{"formula": "NbW6Mo", "sg": "Cmmm", "case": "Ta substituting for Nb, 1 in 4", "xc": "vdW-DF2", "density of electronic states g(E) within roughly 0.4 eV on either side of the Fermi level [states/eV per atom]": 0.443}